First-principles data

Within r2SCAN+rVV10, Nb2WSe2S4 in Cm is found to have a band centre from the Fermi level (filled shells, S 3p) of -3.16 eV.
BaNi2In in R-3m was studied in r²SCAN, where its mean Bader basin volume (Ba) equals 30.0 Å³, its mean Bader basin volume (Ni) equals 19.0 Å³ and its mean Bader basin volume (In) equals 25.1 Å³.
Mn3O5F in P-1, #2 was studied in r2SCAN+U, where its volume equals 9.8 Å³ per atom.
Within r²SCAN, NbGa2Al in I4/mmm, #139 is found to have a plasma frequency of 1.87 eV, a rms Fermi velocity of 3.86 ×10⁵ m/s, a resistivity times mean free path of 59.5 ×10⁻¹⁶ Ω m², a lowest plasma frequency of 1.32 eV, a highest plasma frequency of 2.64 eV and a resistivity times mean free path along best axis of 31.1 ×10⁻¹⁶ Ω m².
KAc(SeO3)2 in R-3, #148 was studied in r²SCAN, where its mean Bader charge (K) equals 0.87 e, its mean Bader charge (Ac) equals 2.44 e, its mean Bader charge (Se) equals 2.01 e and its mean Bader charge (O) equals -1.22 e.
Within r2SCAN+rVV10, NaInTeSe in Cc, #9 is found to have a field gradient Vzz (Na) of -0.47 ×10²¹ V/m², a field gradient's asymmetry (Na) of 0.90, a quadrupole coupling size (Na) of 1.19 MHz, a highest NQR line (Na) of 0.671 MHz, a field gradient Vzz (In) of 8.05 ×10²¹ V/m² and a field gradient's asymmetry (In) of 0.26.
Within r²SCAN, Hf3Pd4Bi4 in I-42m, #121 is found to have an electron mass (in the ab plane) of 0.16 m_e and an electron mass (along c) of 0.82 m_e.
C10H13NO6 in P1, #1 was studied in r2SCAN+rVV10, where its distance to the next valence band equals 0.02 eV.
Rb3V2Cl9 in P63/mmc, #194 was studied in r2SCAN+U+rVV10, where its mean spins with what they induce (V) equals 2 μB.
La3Ir2Pd2Ge4 in Immm, #71 was studied in r²SCAN, where its resistivity times mean free path along worst axis equals 34.0 ×10⁻¹⁶ Ω m².
La2MgPt3Ga4 in P-4m2, #115 was studied in r²SCAN, where its interband ε2 (3 eV) equals 7.7 and its interband ε2 (5 eV) equals 8.0.
Within r²SCAN, TiNbNi2Si4 in P4mm, #99 is found to have a mean interband ε2 from 800 to 2500 nm of 34.
AgGaSnTe4 in I-4 was studied in r2SCAN+rVV10, where its shear modulus equals 15.4 GPa, its Young's modulus equals 39.5 GPa, its Poisson ratio equals 0.28, its density equals 5.83 g/cm³, its hydrostatic bulk modulus equals 30.0 GPa and its universal anisotropy index equals 1.1.
ZrAgInGa in Pmmm, #47 was studied in r²SCAN, where its mean Bader charge (Zr) equals 1.34 e, its mean Bader charge (Ag) equals -0.63 e, its mean Bader charge (In) equals -0.15 e and its mean Bader charge (Ga) equals -0.56 e.
Within r²SCAN, ZnInON in Pmc21 is found to have a mean electron effective mass of 0.07 electron masses.
LaFeRuGe2 in I-4m2, #119 was studied in r²SCAN, where its states at the Fermi level per eV per atom of its element (La 5d) equals 0.47, its states at the Fermi level per eV per atom of its element (La 4f) equals 0.062, its states at the Fermi level per eV per atom of its element (Fe 3d) equals 0.91, its states at the Fermi level per eV per atom of its element (Ru 4d) equals 0.62, its states at the Fermi level per eV per atom of its element (Ge 4s) equals 0.015 and its states at the Fermi level per eV per atom of its element (Ge 4p) equals 0.14.
Within r²SCAN, Ba2Ag6AuZn in C2/m, #12 is found to have a mean Bader basin volume (Ba) of 29.5 Å³, a mean Bader basin volume (Ag) of 24.2 Å³, a mean Bader basin volume (Au) of 29.2 Å³ and a mean Bader basin volume (Zn) of 19.5 Å³.
Within r²SCAN, LaAu11Sn in C2/m is found to have a plasma frequency of 4.19 eV, a rms Fermi velocity of 6.73 ×10⁵ m/s, a resistivity times mean free path of 20.0 ×10⁻¹⁶ Ω m², a lowest plasma frequency of 3.75 eV, a highest plasma frequency of 4.66 eV and a resistivity times mean free path along best axis of 17.1 ×10⁻¹⁶ Ω m².
Ba4CaSn3O12 in Im-3m, #229 was studied in r²SCAN, where its absorption of a small sphere in water (400 to 700 nm) equals 1.1 μm²/μm³ and its absorption of a small sphere in water (700 to 1350 nm) equals 10 μm²/μm³.
Ca2InIrO6 in P21/c was studied in HSE06, where its sizes of the largest moments within atomic spheres (Ir) equals 0.91 μB and its sizes of the largest moments within atomic spheres (O) equals 0.18 μB.
Within r2SCAN + SOC, K3Ca2BiO6 in C2/m is found to have a valence spin splitting of 0.00 meV, a valence spin splitting coefficient α of 0.00 eV Å, a conduction spin splitting of 0.00 meV and a conduction spin splitting coefficient α of 0.00 eV Å.
Bi2O2S in Pnnm, #58 was studied in r²SCAN, where its electron mass (along a) equals 0.18 m_e, its electron mass (along c) equals 0.20 m_e and its electron mass (along b) equals 0.40 m_e.
YCr2MoO6 in R3, #146 was studied in r2SCAN+U, where its electrons per atom (filled shells, O 2p) equals 5.0 and its band centre from the valence band top (filled shells, O 2p) equals -3.79 eV.
Within r2SCAN+rVV10 shifted to the HSE06 gap, C14H12ClIN2O3 in P-1, #2 is found to have an onset of direct absorption at 1 per μm of 4.08 eV, a calculated onset above band gap of 0.09 eV, an onset of direct absorption at 10 per μm of 4.21 eV, a direct absorption at 589 nm of 0.00 per μm and an efficiency of an ideal solar cell 0.5 μm thick by direct absorption of 0.0 %.